First-principles data

hydroxylated wurtzite ZnO(0001), with 5.6 bridging OH per nm², Br atom (in Br3Sn; bonded to Sn) of the adsorbed product of the step O-H* + SnBr4 → O-SnBr3* + HBr, coverage 0.92 per nm² | HSE06 ΔSCF on r2SCAN+rVV10 geometries (remark: its lab check passed, but had no case like this; the slab has an unscreened polarization field; the slab's own field lowers the top's lines by roughly 0.2 eV against the substrate's; the product may have lower forms; less sure, as electrons probably drifted into a level that the hole pulls down) | Br 3d5/2 BE (vs. E_vac of the adsorbate-free surface, one-point calibration to experiment) 72.87 eV
amorphous Ta2O5 surface at a coverage of 4.7 OH per nm², Br atom (bonded to Ta of the surface; accepting an H bond from O) of reacted HBr (split into Br (on Ta) and H (on O)), surface concentration Γ = 0.79 nm⁻² | PBEsol ΔSCF on r2SCAN+rVV10 geometries (remark: its lab check passed, but had no case like this; one small patch, and a learned potential made the glass; the surface is metastable, as it has a lower form; other products may be lower) | Br 3d5/2 BE (vs. E_vac of the adsorbate-free surface, one-point calibration to experiment) 73.20 eV
bare Cu2O(111), Br atom (bonded to Cu of the surface) of reacted HBr (split into Br (on Cu) and H (on O)), coverage 0.81 per nm² | PBEsol ΔSCF on r2SCAN+rVV10 geometries (remark: its lab check passed, but had no case like this; another termination may be more stable; the surface is metastable, as it has a lower form; includes a rearrangement of the slab; other products may be lower) | Br 3d5/2 BE (vs. E_vac of the adsorbate-free surface, one-point calibration to experiment) 73.63 eV
pristine TiN(100), Br atom (bonded to Ti of the surface; one of 2 alike) of reacted Br2 (split into 2 × Br (on Ti)), surface concentration Γ = 0.86 nm⁻² | r2SCAN ΔSCF on r2SCAN+rVV10 geometries (remark: its lab check passed, but had no case like this; other products may be lower) | Br 3d5/2 binding energy (referenced to the Fermi level, calibrated to one measured line) 68.37 eV